DFT results

Ru4Ti3W (space group R-3m), (11-20) surface, 8.6 Å film
functional: DFT-PBEsol
remark: doubtful
DOS within ~0.2 eV of E_F: 0.749 states/eV per atom

BSe2Ta2 (space group R-3m), two-dimensional crystal, 3 layers
functional: rev-vdW-DF2
DOS within ~0.2 eV of E_F: 0.343 states/eV per atom

Al2GaRu3 (space group Cmmm), (010) surface, 6.3 Å film
functional: DFT (r2SCAN)
DOS within ~0.2 eV of E_F: 0.869 states/eV per atom

Al4Fe5W (space group P4/mmm)
functional: DFT-PBEsol
remark: doubtful: it relaxed to a cell whose proportions differ from the given one's by over 8%
DOS within ~0.2 eV of E_F: 0.944 states/eV per atom
spin polarisation in the vicinity of the Fermi level: -50.91 %
maximum site-projected spin moment: 0.779 μ_B

Ag2LaZn (space group R-3m), (11-20) surface, 11.4 Å film
functional: r²SCAN+SOC
DOS within ~0.2 eV of E_F: 0.779 states/eV per atom

Cu2PdTi2Zn2 (space group R-3m), (10-11) surface, 10.8 Å film
functional: HISS
DOS within ~0.2 eV of E_F: 0.311 states/eV per atom
spin polarisation in the vicinity of the Fermi level: -13.44 %
maximum site-projected spin moment: 1.477 μ_B

Ca8InMg2 (space group Imm2), (100) surface, 8.2 Å film
functional: DFT (r2SCAN)
DOS within ~0.2 eV of E_F: 0.950 states/eV per atom

IrSn2 (space group Fm-3m), (311) surface, 3.8 Å film
functional: DFT (r2SCAN)
DOS within ~0.2 eV of E_F: 0.585 states/eV per atom

Al2Cu4Zn3 (space group P-3m1), (10-10) surface, 14.3 Å film
functional: DFT-PBEsol
remark: doubtful: the cells may differ in a second way, such as a distortion that only some of them made, so their differences needn't come from the stated change
DOS within ~0.2 eV of E_F: 0.303 states/eV per atom

OZr2 (space group P4_2/mnm), (001) surface, 6.5 Å film
functional: vdW-DF3-opt2
DOS within ~0.2 eV of E_F: 0.879 states/eV per atom

MgPd3Sc2 (space group P4/mmm), (110) surface, 9.3 Å film
functional: MVS
DOS within ~0.2 eV of E_F: 0.518 states/eV per atom

Nb5Pd4Au (space group P4/mmm), (110) surface, 7.9 Å film
functional: DFT (r2SCAN)
DOS within ~0.2 eV of E_F: 0.941 states/eV per atom